With DFT-HSE06, we obtain for BaCaSbF [P4/nmm] a calculated direct band gap of 1.923 eV.
With BEEF-vdW, we obtain for L12 TiRh3 (-1.5% uniaxial deformation along [111]) a mean density of states in a window of roughly ±0.2 eV centred on E_F of 0.956 states/eV per atom, a Fermi velocity averaged over the Fermi surface of 3.949 10⁵ m/s, an energy difference ΔE with respect to the unstrained lattice of 4.365 meV per atom and a longitudinal stress in uniaxial tension (+) or compression (−) of -6.141 GPa.